Simulation summary

Formula; Symmetry; System; Theory; Remark; Smallest-magnitude principal value of the ²⁹Si hyperfine tensor [MHz]; Intermediate-magnitude principal value of the ²⁹Si hyperfine tensor [MHz]; ²⁹Si A-tensor eigenvalue of greatest magnitude [MHz]
hexagonal La2O3; No. 164; defect pair of a H interstitial and Si replacing La (H_i–Si_La), charge +1, spin 1/2, about C1 symmetry, nucleus: Si with 4 O at 1.64 to 1.67 Å, part of the defect, 4.07 Å from the atom with the most spin; HSE06; "this charge is never the stable one; probably depends on the cell's size; the isotropic part lacks core polarization"; -13.0; -13.2; -14.0
4H-SiC; -; defect pair of a C monovacancy and Ga replacing Si (V_C–Ga_Si), 4H polytype, charge 0, spin 1/2, on the hexagonal site of Si and the quasi-cubic site of C, about Cs symmetry, nucleus: Si with 4 C at 1.88 to 1.91 Å, 3.05 Å from the atom with the most spin; HSE06; the isotropic part lacks core polarization; -18.9; -19.1; -26.4
β-Si3N4; -; defect pair of Ti replacing Si and a Si-on-N antisite (Ti_Si–Si_N), charge 0, spin 1/2, on the N site with 3 Si at a mean 1.73 Å, about Cs symmetry, nucleus: Si with 3 N at 1.78 to 1.79 Å, 2.5 Å from the atom with the most spin; HSE06; the isotropic part lacks core polarization; 71.5; 71.7; 77.2
ZrSiO4; No. 141; defect pair of an O monovacancy and Al replacing Si (V_O–Al_Si), charge 0, spin 1/2, about Cs symmetry, nucleus: Si with 4 O at 1.63 to 1.65 Å, 5.51 Å from the atom with the most spin; HSE06; the isotropic part lacks core polarization; -15.4; -15.6; -17.3
diamond cubic Si; -; defect pair of a Li interstitial and an Au substitutional (Li_i–Au_Si), charge +1, spin 3/2, about C3v symmetry, nucleus: Si with 4 Si at 2.34 to 2.35 Å, 6.08 Å from the atom with the most spin, mean of 3 alike; HSE06; "the ground state is unsure; the isotropic part lacks core polarization"; -2.34; -2.39; -6.90
zincblende SiGe; No. 216; Pt replacing Si (Pt_Si), an ordered alloy, charge +1, spin 1/2, about C3v symmetry, nucleus: Si with 4 Ge at 2.39 to 2.41 Å, 4.02 Å from the atom with the most spin, mean of 3 alike; HSE06; "sensitive to the k-mesh; the isotropic part lacks core polarization"; -18.4; -19.2; -34.3
sinoite (Si2N2O); -; Sc replacing Si (Sc_Si), charge +1, spin 1, about C1 symmetry, nucleus: Si with 1 O at 1.61 Å and 3 N at 1.71 to 1.75 Å, 1.75 Å from the atom with the most spin; HSE06; the isotropic part lacks core polarization; 13.7; 14.2; 14.4
low quartz (SiO2); -; defect pair of a Cu interstitial and Ge replacing Si (Cu_i–Ge_Si), charge +2, spin 1/2, about C1 symmetry, nucleus: Si with 4 O at 1.57 to 1.69 Å, 2.75 Å from the atom with the most spin; HSE06; the isotropic part lacks core polarization; 2.38; 3.57; 4.28
ferroelectric orthorhombic HfO2; -; defect pair of Si replacing Hf and La replacing Hf (Si_Hf–La_Hf), charge 0, spin 1/2, about C1 symmetry, nucleus: Si with 4 O at 1.66 to 1.70 Å, part of the defect, 3.01 Å from the atom with the most spin; HSE06; "a lower, rearranged state exists; the electron may be partly the host's own; the isotropic part lacks core polarization"; 11.3; 12.2; 12.8